{"compound": "NiHfSi", "space_group": "F-43m", "method": "DFT (PBE)", "mean electron mass [electron masses]": 0.63}
{"compound": "ScYSi2O7", "space_group": "C2", "method": "DFT (PBE)", "volume [Å³ per atom]": 12.5}
{"compound": "Ni6FeMn", "space_group": "P4/mmm", "method": "DFT (PBE)", "density of states within about 0.2 eV of the Fermi level [states/eV per atom]": 0.722, "spin polarisation near the Fermi level [%]": -42.08, "largest spin moment on one atom [μB]": 3.358}
{"compound": "FeNi2", "space_group": "I4/mmm", "method": "AM05", "density of states within about 0.2 eV of the Fermi level [states/eV per atom]": 0.849, "mean Fermi velocity [10⁵ m/s]": 3.517, "spin polarisation near the Fermi level [%]": -50.99, "largest spin moment on one atom [μB]": 2.482, "energy relative to the Cmmm structure [meV/atom]": 16.88}
{"compound": "Ge4WZrO8", "space_group": "P2/m", "method": "LAK", "remark": "doubtful: it includes the strain energy of another functional's geometry", "energy of formation [eV per atom]": -1.81}
{"compound": "Zn2CdMgO4", "space_group": "Pmm2", "system": "under biaxial strain of -1% in the (100) plane", "method": "r2SCAN meta-GGA", "remark": "doubtful", "hole mass (harmonic mean over directions) [m_e]": 0.765}
{"compound": "CdVO3", "space_group": "Cmcm", "method": "WC", "remark": "doubtful: it includes the strain energy of another functional's geometry", "energy of formation [eV per atom]": -1.87}
{"compound": "ZrTiNTe2", "system": "2D form, in-plane ε_xx = ε_yy = +0.75%", "method": "DFT (PBE)", "remark": "doubtful", "work function [eV]": 4.41}